Within DFT (PBEsol), CoNb₃S₆ (P6₃22) ((0001) biaxial strain, ε = +1.5%) is found to have a lattice constant a of 5.767 Å, a c-axis lattice parameter of 11.33 Å, a density of 5.393 g/cm^3, a mean nearest-neighbour distance of 2.343 Å, a shortest S–neighbor distance in the first coordination shell of 2.292 Å and a maximum distance from S to its first-shell neighbors of 2.484 Å. Measurements on unstrained CoNb3S6 (P6322) find a density of 5.14 g/cm³ (X-ray). Measurements on unstrained CoNb3S6 (ordered 2s-NbS2 superstructure, P6322) find a = 5.768, c = 11.886 Å (X-ray powder diffraction).
Within DFT (PBE), SiSn (I-4m2) is found to have a lattice constant a of 5.354 Å, a c-axis lattice parameter of 3.063 Å, a density of 5.552 g/cm^3 and a mean nearest-neighbour distance of 2.784 Å.
Within r2SCAN meta-GGA, HfSi₃C₄ (P3m1) (P = 5 GPa) is found to have a relative volume change of -2.379 %.
γ-MoC (P-6m2) (+1% uniaxial strain along [0001], other dimensions held) was studied in DFT-LDA, where its DOS within ~0.2 eV of E_F equals 0.211 states/eV per atom, its avg. Fermi velocity v_F equals 5.614 10⁵ m/s, its strain-induced change in total energy equals 2.617 meV per atom and its axial stress under uniaxial loading (tensile positive) equals 9.028 GPa.
K₂PdC₂ (P3̄m1) (+1.2% uniaxial deformation along [0001]) was studied in DFT (PBE), where its minimum optical phonon frequency ω_min at the Γ point (imaginary modes negative) equals 53.78 cm^-1.
TiNiZn2 (Fm-3m) was studied in DFT (PBE), where its cell volume per atom equals 14 Å^3/atom.
MgGe₂PbO₅ (P3m1) (P = 1 GPa) was studied in rVV10 (remark: doubtful: the gap is so narrow that the bands may be crossed or inverted), where its calculated band gap equals 0.1 eV.
Within PBE+U, CoMn3O7 (R-3) is found to have a formation energy per atom of -1.7 eV/atom.
ideal β-cristobalite GeO₂ (P = 1.5 GPa) was studied in GLLB-SC, where its electron effective mass equals 0.36 m_e.
Within DFT (PBE), BaSc2TiO6 (R32) is found to have a cell volume per atom of 14 Å^3/atom.
Within DFT (PBEsol), ordered Ge₀.₅Si₀.₅O₂ (Cmmm) (+1% uniaxial deformation along [010]) is found to have a static relative permittivity of 13.
Within revPBE, orthorhombic PtSi (Pnma) (+3% uniaxial strain along [001]) is found to have a DOS within ~0.2 eV of E_F of 0.280 states/eV per atom, a strain-induced change in total energy of 7.413 meV per atom and an axial stress under uniaxial loading (tensile positive) of 4.636 GPa.